## surface step Ru(acac)2(CO)2* → Ru(CH3C(O)CHC(CH2)O)(acac)(CO)2* + H* on a slab of Ru(10-15) carrying 5.9 preadsorbed Si atoms per nm², 1.69 nm² cell, acac: acetylacetonate
optB88-vdW//rev-vdW-DF2 results
remark: the same calculation in rev-vdW-DF2 missed its lab check on clean surfaces' barriers
forward activation barrier from the adsorbed reactant: 0.49 eV
E_a,app (from the gas-phase reactant): -1.47 eV

## an extra Ni atom in amorphous La2O3, charge 0, mean over cells' lowest sites
PBEsol on r2SCAN geometries results
remark: not checked against measurements; a learned potential made the glass; charge or spin leaves the guest in some cells; the glass settled further in some cells
solution energy relative to bulk Ni: 1.14 eV
solution energy relative to a free nickel atom: -4.32 eV

## amorphous Ga-Zn oxide (Ga:Zn = 1:5), Zn atom (bonded to 4 O; to 3 O without the defect; 3.49 Å from the defect) at an O vacancy (charge 0; the missing O was bonded to 2 Ga and 1 Zn; nearest metals Ga at 1.6 Å, Ga at 1.8 Å, Zn at 2.5 Å, Zn at 3.0 Å and Zn at 3.4 Å)
r2SCAN meta-GGA results
remark: not checked against measurements; a learned potential made the glass; with the core hole its sign may differ
initial-state Zn 1s core-level shift (CLS) from the mean Zn binding energy in the defect-free film: 0.72 eV
defect-induced initial-state shift in the Zn 1s binding energy of the same atom: 0.04 eV

## zinc-blende SiGe (space group F-43m), Nb on Si's site, an ordered alloy, in its lowest form at each charge
DD-r2SCAN results
remark: not checked against measurements
trace of the relaxation volume tensor for q = -1, E_F at the VBM: 11.5 Å^3
relaxation volume at charge -1, Fermi level at the bottom of the conduction band: 14.2 Å^3
linear strain dependence of the formation energy under in-plane biaxial tension on (001), defect charge -1, Fermi level pinned at the valence band edge: -81 meV/%
dE_f/dε (uniaxial stress ∥ [110], tensile ε > 0, q = -1, E_F = E_VBM): -39 meV/%

## 4H-SiC, C-Cl pair (C(Si)–Cl(C)), 4H polytype, charge +2, spin 1/2, on the hexagonal site of Si and the quasi-cubic site of C, about Cs symmetry, nucleus: Cl with 3 Si at 2.22 to 2.27 Å and 1 C at 2.53 Å, part of the defect, 2.53 Å from the atom with the most spin
r2SCAN on HSE06 geometries results
³⁵Cl quadrupole coupling constant: 25.1 MHz
net spin within the atom's Voronoi cell: 0.023 electrons

## reaction Ir(C2H4)2Cp(g) + 5/2 CH3OH(g) → Ir(s) + 9/2 C2H4(g) + 5/2 HCHO(g)
CCSD(T) with measured sublimation enthalpies results
ΔH(298 K) of reaction: 2.60 eV

## Zn-W codoped zincblende GaN with 37.5% and 12.5% of the cations replaced, respectively, stress-free, Ga24Zn18W6N48 SQS supercell, one configuration
r2SCAN+rVV10 results
remark: not checked against measurements; a structure has almost no gap, so the k-mesh may be too coarse
energy relative to the wurtzite phase: -54.6 meV per formula unit

## bare TiSi2 (001) substrate (C54 phase), N atom (bonded to 2 C and Si) of intact adsorbed SiH3(NiPr2), adsorption density 0.64 nm⁻²
RPBE ΔSCF on r2SCAN+rVV10 geometries results
remark: not checked against measurements; the thin slab distorts; the surface is metastable, as it has a lower form; a bond of the surface opens
ΔBE(N 1s) vs. N bonded to 2 C and Si in SiH3(NiPr2)(g) (adsorbate-free surface work function added): -1.92 eV

## low-density a-InGaZnO4 model with ρ = 5.53 g·cm⁻³, Ga atom (with a share of the trapped electrons; neighbours O at 1.87, 1.91 and 1.92 Å; nearest metal Zn at 2.49 Å; 1.89 Å from the defect) at an O vacancy holding one H (charge -1; as H on metal; the missing O was bonded to 1 Ga and 2 Zn; nearest metals Zn at 1.2 Å, Zn at 1.8 Å, Ga at 1.9 Å, Zn at 3.3 Å and Ga at 3.8 Å)
HSE06 ΔSCF on r2SCAN geometries results
remark: not checked against measurements; a learned potential made the glass; it may ionize in a larger cell; metals trap two of the electrons, and in HSE06 such forms are almost never as stable as charge +1; without the cell's charged background, about 0.2 eV higher per unit of positive charge
Ga 2p chemical shift in binding energy, referenced to the average of all Ga sites in the defect-free film: -1.29 eV

## SiO2 on 4H-SiC(11-20), C atom (bonded to 1 C at 1.57 Å and 3 Si at 1.91 to 1.96 Å; 1.7 Å from the defect's centre; 5.2 Å into the 4H-SiC from the interface) at a Si vacancy (charge +1; spin moment 1 μB; 5.3 Å into the 4H-SiC from the interface) in a stack
HSE06 ΔSCF results
remark: atoms' shifts narrowly missed their lab check; one small model of the interface; the mean of any spin-split line; atoms move off their sites
change in the same atom's C 1s binding energy on introducing the defect: 1.13 eV

## monoclinic (P21/c) Hf0.5Zr0.5O2 with Lu on 6.25% of the cation sites and compensating vacancies on 1.56% of the O sites, clamped to the polar phase's (111) plane at 0% biaxial strain, in its own lowest orientation, one quasi-random Hf15Zr15Lu2O63 cell
DFT-LDA results
remark: not checked against measurements; the monoclinic phase is strongly distorted
ΔE relative to the polar Pca2_1 film: 52.3 meV per formula unit

## the reaction HfCp2Cl2* → HfCp2Cl* + Cl* on Si-terminated HfSi(210) (axes b < c < a)
r2SCAN+rVV10//rev-vdW-DF2 results
remark: this method puts whole depositions too far uphill
Δ_rE for separately adsorbed species: 0.12 eV

## interstitial H in a non-crystalline In-Mg-Zn mixed oxide (In:Mg:Zn = 3:1:2 by moles of metal), q = +1, O–H group with O–In = 2.20, 2.22 Å, O–Mg = 2.22 Å, H···O = 2.03 Å to the next O
r2SCAN meta-GGA results
remark: a learned potential made the glass; this method's wavenumbers just missed their lab check
calculated harmonic O-H stretch frequency: 3486 cm^-1
d(O–H): 0.978 Å
Bader charge of H: 0.59 e

## ZrO2:La,F (antipolar Pbca, La = 6.25% of cations, F = 3.12% of anions), stress-free, Zr30La2O62F2 SQS supercell, one configuration
HSE06 on r2SCAN+rVV10 geometries results
remark: not checked against measurements
ΔE relative to the polar Pca2_1 phase: -0.5 meV per formula unit

## Si(100)-(2×1), with one H on each dimer atom, reaction Si-H* + AlMeCl2 → Si-AlCl2* + CH4 (ligand exchange on a hydrogen-ended surface), 1.18 nm² cell
r2SCAN+rVV10 results
remark: its k-points omit Γ, so the gap may be too wide
E_HOMO − E_vac of the slab before the reaction step: -5.25 eV
energy of the slab's lowest unoccupied state relative to the vacuum level before reaction: -3.56 eV
highest occupied orbital energy E_HOMO of the reacted slab (vacuum level at zero, any gaseous product desorbed): -5.60 eV

## adsorbate-free Pt(111), reaction SiH4 → SiH3* + H* (dissociative adsorption), periodic surface cell, 1.07 nm²
r2SCAN+rVV10 results
remark: not checked against measurements; its electronic state is in doubt
ΔE_rxn from the separated reactants to the product, at the most favourable site found: -1.98 eV

## layered hexagonal (held flat) AlN with Be on 12.5% of the cation sites and Sn on 12.5% of the cation sites, stress-free, one quasi-random Al36Be6Sn6N48 cell
DFT (PBEsol) results
remark: not checked against measurements
energy relative to the wurtzite phase: 247.1 meV per formula unit

## single Ir adatom on monolayer h-BN under 3% of biaxial tension
transition-state theory on rev-vdW-DF2 results
remark: the same calculation in r2SCAN+rVV10 missed its lab check on barriers; the search for paths was incomplete; a saddle lies slightly off the traced path; functionals disagree on its spin; the prefactor is assumed, and may be tenfold off
per-path rate constant for hopping in the lowest-barrier direction at 25 °C: 850000 s⁻¹
per-path rate constant for hopping in the lowest-barrier direction at 100 °C: 2.6e+07 s⁻¹
per-path rate constant for hopping in the lowest-barrier direction at 250 °C: 1.3e+09 s⁻¹
per-path rate constant for hopping in the lowest-barrier direction at 400 °C: 1.3e+10 s⁻¹

## ordered Hf0.5Zr0.5O2 (space group Pc, No. 7), substitutional Sc on the Hf site, net spin moment: 1 μB for charge 0, 0 μB for charge -1
HSE06 + one-dimensional multiphonon theory results
remark: the same atoms are lower as another defect; the host also self-traps holes; from an extrapolated curve; near or past the s-wave limit, so it only shows fast capture; such values missed their lab check badly, and real capture can be far faster
direct multiphonon-emission cross section for valence-band hole capture at 300 K, q = -1: 1.7e-13 cm²
direct multiphonon-emission cross section for valence-band hole capture at 150 K, q = -1: 3.1e-13 cm²
direct multiphonon-emission cross section for valence-band hole capture at 450 K, q = -1: 1.2e-13 cm²
hole capture coefficient C_p at 300 K by direct multiphonon capture, initial charge state -1: 1.3e-06 cm³/s
apparent activation energy E_σ for hole capture at charge -1, from the cross-section near 300 K: -0.02 eV

## transition state for the gas-phase protolysis reaction GeH2(NH2)2 + NH3 → GeH(NH2)3 + H2, singlet reaction channel
ωB97X-D3(BJ) results
magnitude of ν_imag: 1329 cm^-1
Hirshfeld fragment charge (first reactant): -0.15 e

## reaction H2* → 2 H* on Al-terminated γ-TiAl(110) precovered with 7.3 I per nm², cell cross-section 1.37 nm^2
rev-vdW-DF2 results
remark: this method missed its lab check on clean surfaces' barriers; the surface itself rearranges; the layer rearranges into a lower form than its reference; an adsorbed state may be short-lived; counts from the reactant's rearranged layer; the search may have missed a lower arrangement of the layer; may include a further rebuilding of the surface; the saddle is mainly another motion than the bond's breaking
forward activation barrier from the adsorbed reactant: 0.82 eV
activation energy of the reverse reaction from the separately adsorbed products: 2.73 eV

## an O vacancy near the interface of amorphous HfO2 on amorphous Al2O3, 3.0 Å into the amorphous Al2O3 from interface 1, at a site bonded to 3 Al
HISS results
remark: one site in one model; shallow levels aren't counted; a lower structure may be missing
q(E_F = E_VBM), a-HfO2: 2 e
stable charge state with the Fermi level at the conduction band minimum of a-HfO2: 0.00 e

## amorphous multicomponent oxide with In, Ga and Zn cations in a mole ratio of 5:1:6, Zn atom (bonded to 5 O; 3.99 Å from the defect) at an O vacancy (charge +2; the missing O was bonded to 4 Zn; nearest metals Zn at 2.0 Å, Zn at 2.1 Å, Zn at 2.1 Å, Zn at 2.3 Å and Ga at 3.3 Å)
r2SCAN meta-GGA results
remark: not checked against measurements; a learned potential made the glass; without the cell's charged background, about 0.2 eV higher per unit of positive charge; with the core hole its sign may differ
initial-state Zn 1s core-level shift (CLS) from the mean Zn binding energy in the defect-free film: -0.41 eV
defect-induced initial-state shift in the Zn 1s binding energy of the same atom: -0.14 eV

## In2O3 in the amorphous state, In atom (with a share of the trapped electrons; neighbours O at 2.05, 2.13 and 2.23 Å; nearest metal In at 3.00 Å; 4.37 Å from the defect) at interstitial H (charge -1; as a hydroxyl; nearest metals In at 2.3 Å, In at 2.6 Å, In at 2.7 Å, In at 2.9 Å and In at 3.0 Å)
r2SCAN ΔSCF results
remark: not checked against measurements; a learned potential made the glass; metals trap two of the electrons, and in HSE06 such forms are almost never as stable as charge +1; includes a lasting rearrangement of the glass; without the cell's charged background, about 0.2 eV higher per unit of positive charge
In 3d chemical shift in binding energy, referenced to the average of all In sites in the defect-free film: 0.15 eV

## first transition state of Al-N bond breaking in the wet etching of AlN by aqueous HF2⁻ (cluster model Al(OH)F(H2O)-NHAl(OH)2(H2O)), 3 further explicit waters, etchant at 1 mol/L, a path on which the metal first binds the new group; at this point: Al-F forms and H transfer
ωB97M-V/SMD//B3LYP-D4 results
Al(central)–N(leaving) Wiberg index: 0.44
IAO partial charge of the central Al: 1.53 e
charge of the departing N atom in the intrinsic atomic orbital basis: -1.06 e
forming-bond Al–F Wiberg index: 0.12

## amorphous SiO2 capped with amorphous HfO2, Si atom (bonded to 4 O at 1.61 to 1.66 Å; 3.8 Å from the defect's centre; 0.8 Å into the amorphous SiO2 from the interface) at interstitial O (charge 0; 1.8 Å into the amorphous HfO2 from the interface) in a stack
r2SCAN ΔSCF on HSE06 geometries results
remark: atoms' shifts narrowly missed their lab check; one small model of the interface; includes a wider rearrangement of the stack; atoms move off their sites; the frozen core made Si's shifts 12% too large in test molecules
core-level shift (CLS) of Si 2p from its mean binding energy inside the pristine (defect-free) amorphous SiO2: 0.18 eV

## α-cristobalite SiO2(101) with OSiMe3 and OH coverages of 2.4 and 2.4 nm⁻², C atom (in a molecule with no bond to the surface; bonded to 3 H and N; one of 6 alike) of intact adsorbed ZrCp(NMe2)3, adsorption density 0.61 nm⁻²
r2SCAN on r2SCAN+rVV10 geometries results
remark: one of several forms of this termination
Bader atomic charge q(C) in the electronic ground state: 0.40 e
Bader charge on core-ionised C, counting the hole's positive charge: -0.73 e
adsorbate Bader electron gain in the core-hole state (overstates charge transfer): 0.04
range of initial-state C 1s core-level shifts among like atoms (max − min): 0.22 eV

## NbAs (space group I41md, No. 109), free-standing 2.95 nm thick (001) film, 20 atomic layers thick, inequivalent surfaces, Nb-terminated top covered by an ordered nitrogen overlayer at 8.3 atoms nm⁻²
r2SCAN meta-GGA results
density of states at the Fermi energy per conductor atom: 0.220 states/(eV atom)

## ZrO2 in the antipolar Pbca structure with a cation-site Ti doping level of 12.5%, lattice-matched to the polar phase's (111) plane under -2% biaxial strain, own minimum-energy orientation, cation disorder from a single Zr28Ti4O64 SQS
r2SCAN+rVV10 results
volume per cation: 32.31 Å^3
σ_in-plane, mean (+ tensile, − compressive): -6.7 GPa

## IrO2 (space group P42/mnm), Ca on Ir's site
PBEsol on r2SCAN geometries results
remark: not checked against measurements
solution energy of Ca relative to bulk Ca and bulk Ir: -3.35 eV

## Be-doped SiGe (F-43m, 3.7×10²⁰ cm⁻³, 1.56% of Si sites substituted), neutral dopants arranged periodically in an ordered alloy, fixed undoped r2SCAN cell, without spin-orbit interaction
LAK on r2SCAN geometries results
remark: not checked against measurements
number of free holes per dopant atom: 2

## unpassivated (110) face of rutile-structured TiO2, ordered monolayer of the carboxylic acid C19H38O2 (R-COOH → RCOO* + H*, R = octadecyl, H* on a surface anion), 2.61 molecules/nm², 1 per cell
rev-vdW-DF2 results
remark: this kind of calculation missed its lab check; sensitive to the slab's thickness; such changes were mostly too negative
coating-induced vacuum level shift without band bending: -1.43 eV